a photodiode's simulation (drift-diffusion from r2SCAN+rVV10 and HSE06, with an input set by hand) predicts that rock-salt BaSe (space group Fm-3m) (wavelength: 355, thickness: 2000, diameter: 80, bias: 5, gap: HSE06, bands: semilocal, shift: 0.61) (remark: with an input set by hand) has a quantum efficiency at a wavelength of 355 nm of 0.00 % and an efficiency-bandwidth product of 0.00 GHz.